Computed values

Q: What does transition-state theory on RPBE with r2SCAN+rVV10's prefactor give for an isolated platinum adatom on the (111) surface of iridium subjected to 3% tensile biaxial strain (remark: not checked against measurements)?
A: The rate per path of hopping in the easiest direction (25 °C) is 4e+07 s⁻¹, the rate per path of hopping in the easiest direction (100 °C) is 3.6e+08 s⁻¹, the rate per path of hopping in the easiest direction (250 °C) is 4.5e+09 s⁻¹ and the rate per path of hopping in the easiest direction (400 °C) is 1.8e+10 s⁻¹.

Q: What does transition-state theory on r2SCAN+rVV10 give for O_1 on Os(0001) (remark: this method missed its lab check on barriers)?
A: The rate per path of hopping in the easiest direction (25 °C) is 0.21 s⁻¹, the rate per path of hopping in the easiest direction (100 °C) is 120 s⁻¹, the rate per path of hopping in the easiest direction (250 °C) is 170000 s⁻¹ and the rate per path of hopping in the easiest direction (400 °C) is 9.5e+06 s⁻¹.

Q: What does transition-state theory on RPBE give for a single Co adatom on Rh(111) with a quarter monolayer of Cl (remark: not checked against measurements; the added element's arrangement is assumed; the prefactor is assumed, and may be tenfold off)?
A: The rate per path of hopping in the easiest direction (25 °C) is 110000 s⁻¹, the rate per path of hopping in the easiest direction (100 °C) is 4.9e+06 s⁻¹, the rate per path of hopping in the easiest direction (250 °C) is 4.1e+08 s⁻¹ and the rate per path of hopping in the easiest direction (400 °C) is 5.1e+09 s⁻¹.

Q: What does transition-state theory on HSE06//r2SCAN+rVV10 with r2SCAN+rVV10's prefactor give for one adsorbed sodium atom on a dimerized Si(100)-(2×1) surface whose dimer atoms each carry a single hydrogen atom (remark: the same calculation in r2SCAN+rVV10 missed its lab check on barriers; may depend on the cell and k-mesh; only a scale, as the barrier is under 3 kT)?
A: The rate per path of hopping in the easiest direction (25 °C) is 6.3e+10 s⁻¹, the rate per path of hopping in the easiest direction (100 °C) is 1.1e+11 s⁻¹, the rate per path of hopping in the easiest direction (250 °C) is 1.9e+11 s⁻¹ and the rate per path of hopping in the easiest direction (400 °C) is 2.7e+11 s⁻¹.

Task: estimate the transition-state theory on RPBE with r2SCAN+rVV10's prefactor result for W_1 on Mg(0001) (remark: the same calculation in r2SCAN+rVV10 missed its lab check on barriers; the adatom is metastable, as it's lower once it enters or rearranges the surface; only a scale, as the barrier is under 3 kT).
Answer: rate per path of hopping in the easiest direction (25 °C) 8.4e+10 s⁻¹, rate per path of hopping in the easiest direction (100 °C) 1.5e+11 s⁻¹, rate per path of hopping in the easiest direction (250 °C) 2.7e+11 s⁻¹ and rate per path of hopping in the easiest direction (400 °C) 3.8e+11 s⁻¹

Q: What does transition-state theory on r2SCAN+rVV10 with PBEsol's prefactor give for a single adatom of Cu on Ru(0001) with one quarter of its top-layer sites taken by Ge (remark: not checked against measurements; the slab's magnetism may be an artefact; the added element's arrangement is assumed)?
A: The rate per path of hopping in the easiest direction (25 °C) is 7.3e+06 s⁻¹ and the rate per path of hopping in the easiest direction (100 °C) is 8.7e+07 s⁻¹.